Calculated properties

reaction ZrCp2Cl* → ZrCp2* + Cl* on Si-terminated ZrSi2(021) (axes c < a < b) | harmonic transition-state theory on optB88-vdW//rev-vdW-DF2 (remark: the same calculation in rev-vdW-DF2 missed its lab check on barriers) | log10 of the forward rate constant in s⁻¹ at 200 °C 5.0 | log10 of the forward rate constant in s⁻¹ at 300 °C 6.3 | log10 of the forward rate constant in s⁻¹ at 400 °C 7.3 | log₁₀(k_−1/s⁻¹), reverse step, per site with θ = 1 for each reacting adsorbate, T = 300 °C 3.7
initially bare NiSi(010), in the setting Pnma, whose b is the shortest axis, after adsorbing 28.3 O per nm², reaction 1/2 O2(g) → O(surface), 1.13 nm² cell | rev-vdW-DF2//r2SCAN+rVV10 (remark: not checked against measurements; a rebuilt layer, which a real surface needn't reach; r2SCAN+rVV10's magnetism here may be an artefact; the starting surface has a lower form) | mean reaction energy between zero coverage and this coverage -3.80 eV | average ΔE of reaction over the coverage range from 21.3 per nm² to the present coverage -3.69 eV
a 2-atom Ti cluster on hydroxylated monoclinic HfO2(-111), with 2.3 terminal OH and 2.3 bridging OH per nm², lowest form found, including any reaction with the surface | rev-vdW-DF2 (remark: the same calculation in r2SCAN+rVV10 missed its lab check; may include a change of the surface itself; it reacts with the surface, and a lower structure may well be missing) | average adatom–adatom binding energy per atom of the cluster, isolated-adatom reference (positive = attractive) 0.98 eV
reaction CH3OH* → CH3* + OH* on Ru(10-15) precovered with 1.8 acac per nm², 1.69 nm² cell, acac: acetylacetonate | rev-vdW-DF2 (remark: the barrier may be too high, as the path starts above the reactants' lowest state) | TS C···O distance (bond cleavage) 1.94 Å | absolute value of the transition-state imaginary frequency, frozen slab 576 cm-1 | q_Bader(ads) at the TS -0.18 e | E_ZPE(TS) − E_ZPE(IS) -0.13 eV
ruthenium substituted on a Si site at the CSL interface between C54-type TiSi2(001) and bilayer graphene, 0.59 nm² per solute atom, 1:4 surface-cell supercell match, 0.1° in-plane twist, strain of -2.8% and -3.4% applied to graphene, a < b < c | r2SCAN+rVV10 (remark: the same calculation in r2SCAN missed its lab check; an idealized interface, with no sites tried inside the graphene; may depend strongly on the coverage; the fracture surfaces are metastable) | Rice-Wang strengthening energy per solute atom (positive = strengthening, negative = embrittling), solute remaining on the TiSi2 surface -0.13 eV | solute-induced change in the work of separation per unit area, with the solute left on the TiSi2 fracture surface -0.04 J/m2
anatase TiO2 [I41/amd, #141], Co replacing Ti, charge -2, spin 3/2, about C2 symmetry, nucleus: O with 2 Ti at 1.86 to 1.87 Å and 1 Co at 2.13 Å, 2.13 Å from the atom with the most spin, mean of 2 alike | PBEsol on HSE06 geometries (remark: another electronic state than HSE06's) | isotropic ¹⁷O HFCC -11.7 MHz | anisotropic ¹⁷O hyperfine coupling constant b (A∥ = a + 2b) -3.32 MHz | ¹⁷O quadrupole coupling constant 1.16 MHz | net unpaired spin inside the atomic Voronoi polyhedron 0.077 electrons
a-In–Ga–Zn–O with cation ratio In:Ga:Zn = 3:2:1, O atom (bonded to 3 In and 1 Ga; 2.80 Å from the defect) at an O vacancy holding one H (charge +1; as H on metal; the missing O was bonded to 2 In and 2 Ga; nearest metals Ga at 1.8 Å, Ga at 2.1 Å, In at 2.5 Å, In at 2.6 Å and In at 3.6 Å) | HSE06 on r2SCAN geometries (remark: such values missed their lab check; a learned potential made the glass; the sign means little, as η is near 1) | ¹⁷O NMR quadrupolar coupling parameter C_Q -1.72 MHz
amorphous phase of Na2Si2O5, one H2 molecule, lowest-energy site in one cell, centered 2.38 Å from the nearest atom of the pristine glass, shortest contact H–O 2.15 Å | r2SCAN+rVV10 (remark: not checked against measurements; a learned potential made the glass) | solution energy E_sol (gas-phase reference, negative = bound) -0.17 eV | ZPE term in the dissolution energy 0.13 eV
IrO2 [P42/mnm], interstitial S, S takes a site of O and pushes that atom out, under 1 bar each of H2S and H2, if no compound forms | r2SCAN+rVV10 on rescaled r2SCAN geometries (remark: not checked against measurements) | log10 of the sulfur solubility (atoms per host atom) at 100 °C -61.3 | log10 of the sulfur solubility (atoms per host atom) at 400 °C -35.4 | log10 of the sulfur solubility (atoms per host atom) at 800 °C -23.2
non-crystalline Ga-Zn oxide of metal composition Ga:Zn = 5:1, O atom (bonded to 3 Ga; 3.45 Å from the defect) at interstitial H (charge -1; as a hydroxyl; nearest metals Zn at 2.5 Å, Ga at 2.5 Å, Ga at 2.6 Å, Ga at 2.6 Å and Ga at 2.8 Å) | LAK on r2SCAN geometries (remark: such values missed their lab check; a learned potential made the glass; metals trap two of the electrons) | ¹⁷O NMR quadrupolar coupling parameter C_Q 5.11 MHz
ZrHfO4 [Pc, #7], pair made of F replacing O and Ti replacing Hf, ordered phase of the alloy, minimum-energy defect configuration at each q | HSE06 (remark: not checked against measurements) | acceptor ionization energy (-1/0) 4.84 eV | pressure coefficient of ε(0/-1) − EV 22 meV/GPa | ∂(E_CBM − ε(0/-1))/∂P -11 meV/GPa
wurtzite GaN, pair made of F replacing N and Sc replacing Ga, total spin moment of 1 μB in the +1 charge state and 0 μB in the 0 charge state | HISS + one-dimensional multiphonon theory with HSE06 coupling (remark: one charge is never the lowest (negative U); it has rearranged away from the named sites; such values missed their lab check badly, and real capture can be far faster) | hole capture cross section by direct multiphonon emission at room temperature for the defect in charge state 0 2.4e-23 cm²
amorphous Ga-Zn oxide (Ga:Zn = 2:1), Ga atom (bonded to 4 O; 3.51 Å from the defect) at an O vacancy (charge +2; the missing O was bonded to 2 Ga and 1 Zn; nearest metals Zn at 1.9 Å, Ga at 1.9 Å, Ga at 3.0 Å, Zn at 3.3 Å and Ga at 3.5 Å) | LAK on r2SCAN geometries (remark: such values missed their lab check; a learned potential made the glass; the sign means little, as η is near 1) | ⁷¹Ga C_Q 16.6 MHz
gas-phase reaction SnMe3(OAc) → SnMe3 + OAc | CCSD(T)//PBE0-D3(BJ) (remark: not checked against measurements; the program warned about an electronic state) | bond-breaking enthalpy at 298 K 410.6 kJ mol⁻¹
V_Si near the interface in SiO2/4H-SiC model 4, with SiO2 on both polar faces, SiC side of interface 2 between C-face 4H-SiC(000-1) and SiO2, depth 1.3 Å, site with bonds to 4 C | r²SCAN (remark: one site in one model; a metastable level in HSE06; the defect moves or rebonds away from this site; includes a wider rearrangement of the stack; its rebonding leaves an atom further out short of a bond; the same calculation in HSE06 missed its lab check) | thermodynamic charge-state transition energy (0/-1) measured from the valence band top of 4H-SiC 1.91 eV
Si(100)-2×1 slab with the dangling bond of every dimer atom saturated by one H, reaction Si-H* + Al(NMe2)3 → Si-Al(NMe2)2* + HNMe2 (ligand exchange on a hydrogen-ended surface), simulation box cross-sectional area: 1.18 nm2 | r2SCAN+rVV10 (remark: not checked against measurements) | E_ads before reaction (negative = bound) -0.65 eV | ΔE_rxn (separated reactants → separated products) 0.02 eV | reaction energy ΔEr before product desorption, referenced to the separated reactants -1.42 eV | volatile by-product desorption energy 1.44 eV